Calculated properties

[PET-OMat-S (machine-learned potential)] rhombohedral CsOsF6 [No. 148] (remark: without LO-TO splitting): highest-frequency Γ mode without LO–TO splitting = 628 cm^-1